Calculated properties

formula, symmetry, case, theory, remark, net spin moment of the cell [μB]
willemite-II Si3N4, I-43d, "Ga substituting for Si, 1 in 12", PBE, doubtful, 1